Simulation summary

r2SCAN gives tetragonal Mg$_{2}$SiGeAs$_{4}$ (I$\bar{4}$, #82) an effective mass of electrons of 0.53 m₀. SG4 gives rhombohedral CaAl$_{2}$ZrO$_{6}$ (R3, #146) (remark: doubtful) an effective mass of electrons of 2.04 m₀.